Within DFT (r2SCAN), nitrogen at an interstitial site (Nᵢ) in monoclinic Au1 Ge2 Sr2 [C2/m, no. 12] is found to have a binding energy for single-N insertion of 0.01 eV, a relaxation volume of one N interstitial of 7.2 Å^3 and a change in total magnetization of the cell upon insertion of one N atom of 0.00 μB.